Simulation summary

crystal & space group & case & theory & remark & result \\
\hline
monoclinic C₈H₈O₂ & P2₁/c, monoclinic & H vacancy defect (VH), 4e (0.39, 0.67, 0.68) & r2SCAN+rVV10 with HSE06 band edges & - & zero phonon line (hole capture at charge -1) 1.90 eV; relaxation energy (hole capture at charge -1) 0.62 eV; mean phonon energy (hole capture at charge -1) 59 meV; classical barrier to nonradiative capture (hole capture at charge -1) 0.66 eV; emission peak if radiative (hole capture at charge -1) 1.28 eV; emission width at 300 K (hole capture at charge -1) 0.50 eV \\
CuBeGaSe3 & Cm & Li on Be's site, in the growth that favours it most & r2SCAN with HSE06 band edges & further charges may be stable & formation energy with Fermi level in mid gap -0.24 eV \\
orthorhombic PdK₂S₂(011) slab & Immm, orthorhombic & outermost layer K, subsurface S, from the bulk band edges & hybrid DFT (HSE06) & - & electron affinity 1.9 eV \\
orthorhombic CrSmB₄(010) slab & Pbam, orthorhombic & outermost layer 2 B, subsurface Sm & DFT (r2SCAN) & - & tensile surface stress averaged over directions 0.4 N/m \\
monoclinic Ir₃Si₅ & P2₁/c, monoclinic & Ga replacing Si (GaSi), 4e (0.45, 0.22, 0.31) & hybrid DFT (HSE06) & - & transition level above valence band (0/-1) 0.01 eV; transition level below conduction band (0/-1) 1.49 eV \\
CaIr2P2 & P3221 & As on P's site, in the growth that favours it most & r2SCAN with HSE06 band edges & - & formation energy with Fermi level at valence band top (charge 0) 0.20 eV \\
rhombohedral WMg₃O₆ & R-3, rhombohedral & Mn replacing Mg (MnMg) & r2SCAN with HSE06 band edges & further charges may be stable & zero phonon line (electron capture at charge +2) 2.64 eV; relaxation energy (electron capture at charge +2) 1.32 eV; mean phonon energy (electron capture at charge +2) 65 meV; lower bound on the Huang Rhys factor (electron capture at charge +2) 20.4; classical barrier to nonradiative capture (electron capture at charge +2) 0.33 eV; emission peak if radiative (electron capture at charge +2) 1.32 eV \\
monoclinic ZnGaInO₄ & P2/m, monoclinic & Li–N defect pair (LiZn–NO), alloy in an ordered configuration & hybrid DFT (HSE06) & Li_Zn–N_O(+4) has rearranged away from the named sites; Li_Zn–N_O(+4) may not be converged; N_O(+4) may not be converged & binding energy (positive if they attract) (Li_Zn(0) + N_O(+4) → Li_Zn–N_O(+4)) 1.00 eV \\